Calculated properties

Mg₂CdCaSe₄ (space group Cm) was studied in DFT-PBEsol, where its atomic volume equals 28.6 A^3/atom.

KLiSe (space group P4/nmm) (+0.8% uniaxial strain along [100]) was studied in PBE+D4, where its calculated smallest valence-to-conduction band gap at the same k-point equals 2.651 eV.